First-principles data

According to DFT-PBEsol, TiVNb2O8 [Immm] has a mass density of 5.236 g cm⁻³, a ⟨dNN⟩ of 1.976 angstrom, a lattice constant a of 5.926 angstrom, a unit cell dimension b of 6.596 angstrom, a unit cell dimension c of 6.696 angstrom and an average distance d_avg from V to the 6 nearest atoms of 1.980 angstrom.
According to PW91, beta-Si3N4 [P63/m] has a calculated electronic band gap of 4.25 eV. Experiment gives Si3N4 (amorphous) a band gap of 5.0 eV (stoichiometric).